Calculated properties

crystal	space group	functional	remark	total-energy difference E − E(ordered R3) [meV per atom]
rhombohedral GaAl3O6	R32, No. 155	r²SCAN	doubtful: it includes the strain energy of another functional's geometry	7.715